Compound  Case  Theory  Remark  Result
vitreous GeS2  one CO2 molecule  r²SCAN on r²SCAN+rVV10 geometries  not checked against measurements; a learned potential made the glass; in some cells the barrier is only a lower bound for its path  barrier to permeation (highest point of the easiest path through the glass, relative to the free gas, median over 5 cells) 0.61 eV
vitreous La2Si2O7  one He atom, at one cell's bottleneck, in a ring of 2 La, 2 Si and 4 O atoms, centred 1.91 Å from the nearest atom of the undisturbed glass, closest contact He to O 2.24 Å  PBE0-D3(BJ) on r²SCAN+rVV10 geometries  not checked against measurements; a learned potential made the glass  barrier to permeation (highest point of the easiest path through the glass, relative to the free gas) 0.97 eV; barrier to diffusion (highest point of the easiest path through the glass, relative to the lowest site) 0.93 eV
vitreous CaMgSi2O6  one H2O molecule, at one supercell's bottleneck, with a closest H–O contact of 1.53 Å and its centre 1.93 Å from the nearest atom of the empty host  rev-vdW-DF2 on r²SCAN+rVV10 geometries  not checked against measurements; a learned potential made the glass; bonds of the glass change; for the intact gas, which may also react with the glass; a lower path may be missing  barrier to permeation (highest point of the easiest path through the glass, relative to the free gas) 0.49 eV; barrier to diffusion (highest point of the easiest path through the glass, relative to the lowest site) 1.68 eV
amorphous MgSiO3  one Kr atom, at one cell's bottleneck, in a ring of 2 Mg, 3 Si and 5 O atoms, centred 1.69 Å from the nearest atom of the undisturbed glass, closest contact Kr to O 2.57 Å  r²SCAN on r²SCAN+rVV10 geometries  not checked against measurements; a learned potential made the glass; bonds of the glass change; counted from a lower form of the glass  barrier to permeation (highest point of the easiest path through the glass, relative to the free gas) 4.47 eV; barrier to diffusion (highest point of the easiest path through the glass, relative to the lowest site) 4.12 eV
silicon-rich hydrogenated amorphous silicon nitride (SiN:H) with 13% H (modelled as Si52N56H16)  one NH3 molecule, at one cell's bottleneck, in a ring of 10 Si and 6 N atoms, centred 1.33 Å from the nearest atom of the undisturbed glass, closest contact H to H 1.65 Å  r²SCAN on r²SCAN+rVV10 geometries  not checked against measurements; the glass is a bond-switching model; for the intact gas, which may also react with the glass; a lower path may be missing  barrier to permeation (highest point of the easiest path through the glass, relative to the free gas) 2.08 eV; barrier to diffusion (highest point of the easiest path through the glass, relative to the lowest site) 2.25 eV
vitreous Si4O5N2  one Cl2 molecule, at one cell's bottleneck, in a ring of 7 Si, 3 N and 4 O atoms, centred 2.13 Å from the nearest atom of the undisturbed glass, closest contact Cl to O 2.57 Å  rev-vdW-DF2 on r²SCAN+rVV10 geometries  not checked against measurements; a learned potential made the glass; for the intact gas, which may also react with the glass  barrier to permeation (highest point of the easiest path through the glass, relative to the free gas) 4.15 eV; barrier to diffusion (highest point of the easiest path through the glass, relative to the lowest site) 3.94 eV
vitreous Sc2O3  one Ar atom, at one cell's bottleneck, in a ring of 4 Sc and 4 O atoms, centred 1.98 Å from the nearest atom of the undisturbed glass, closest contact Ar to O 2.38 Å  PBE0-D3(BJ) on r²SCAN+rVV10 geometries  not checked against measurements; a learned potential made the glass; bonds of the glass change; a lower path may be missing  barrier to permeation (highest point of the easiest path through the glass, relative to the free gas) 5.14 eV; barrier to diffusion (highest point of the easiest path through the glass, relative to the lowest site) 3.36 eV
FSG (SiOF) with 7 at.% F (modeled as Si36F8O68)  one HCl molecule, at one cell's bottleneck, in a ring of 10 Si and 10 O atoms, centred 1.74 Å from the nearest atom of the undisturbed glass, closest contact H to O 1.82 Å  r²SCAN on r²SCAN+rVV10 geometries  not checked against measurements; the glass is a bond-switching model  barrier to permeation (highest point of the easiest path through the glass, relative to the free gas) 1.28 eV; barrier to diffusion (highest point of the easiest path through the glass, relative to the lowest site) 1.44 eV